Computed values

When the point defect B_In in w-InN (charge state +1, 1 unpaired electron, off-center B, free-carrier scattering neglected, defect concentration 1×10²⁰ cm⁻³, T = 300 K, RTA) is calculated with r2SCAN + T-matrix and Boltzmann transport (remark: this method missed its lab check on dopants that give free carriers; the defect's scattering is probably a little low; leaves out scattering by the defect's spin or reorientation), the phonon frequency (below which 50% of the heat is carried) is 1.4 THz and the phonon mean free path (below which 50% of the heat is carried) is 390 nm.
We ran rev-vdW-DF2 on cyclopentadienyl formation on Pt(111) via cyclo[CH(O)CHCHCHCH]* → C5H5* + O* and found that its O-C distance in the transition state (breaking bond) is 1.92 Å, its magnitude of the transition state's imaginary frequency (rigid slab) is 429 cm-1, its net Bader charge on the adsorbate in the transition state is -0.43 e and its zero-point correction to the forward barrier is -0.06 eV.
When a single In adatom at a square-microfacet (A-type) step on the Ru(0001) surface is calculated with transition-state theory on PBEsol (remark: the same calculation in r2SCAN+rVV10 missed its lab check on barriers), the rate per path of hopping along the step's foot (25 °C) is 410000 s⁻¹, the rate per path of hopping along the step's foot (100 °C) is 9.4e+06 s⁻¹, the rate per path of hopping along the step's foot (250 °C) is 3.4e+08 s⁻¹ and the rate per path of hopping along the step's foot (400 °C) is 2.5e+09 s⁻¹.
When C2H6 adsorbed on the Al/Ru termination of RuAl(110) is calculated with rev-vdW-DF2 (remark: this method missed its lab check), the adsorption energy (negative if bound) is -0.37 eV and the formation energy (against CH4(g) and H2(g)) is 0.35 eV.
We ran RPBE on r2SCAN geometries on Nb_i in amorphous Ti47N33O20 (starting positions at the largest voids, after relaxation, mean over sites) (remark: the same calculation in r2SCAN missed its lab check; a learned potential made the glass; other atoms move most in some hops; the glass settled further at some sites; single hops understate the barrier to diffusion) and found that its barrier of the easiest single hop is 1.40 eV and its solution energy at the easiest hop's saddle (against bulk Nb) is 2.12 eV.
We ran HSE on vanadium substituting for silicon next to a vacancy on the carbon sublattice in 4H-SiC (most favourable atomic arrangement for each defect charge) (remark: not checked against measurements) and found that its lowest principal value of the elastic dipole (positive if it expands the crystal) (charge +1, Fermi level at the valence band top) is -4.2 eV, its middle principal value of the elastic dipole (positive if it expands the crystal) (charge +1, Fermi level at the valence band top) is 2.7 eV and its highest principal value of the elastic dipole (positive if it expands the crystal) (charge +1, Fermi level at the valence band top) is 2.7 eV.
We ran TASK on r2SCAN geometries on cubic BN (F-43m) with a 6.25% Si fraction on the B sublattice (5.3×10²¹ cm⁻³) (periodic charge-neutral doping, pristine r2SCAN lattice constants, SOC not included) (remark: not checked against measurements) and found that its Fermi level above the conduction band edge (undoped host with as many electrons in jellium) is 1.211 eV.
When the band of the bend of OH bonded to two Hf (the highest in wavenumber of 4 such; one mode per cell) at the reacting site after the step O-H* + HfCl4 → O-HfCl3* + HCl on hydroxylated m-HfO2(001) (7.6 μ-OH per nm²) (A_cell = 1.1 nm²) is calculated with r2SCAN+rVV10 (remark: not checked against measurements; the product may have lower forms), the infrared intensity (per cell, field normal to the surface) is 0.1 km/mol.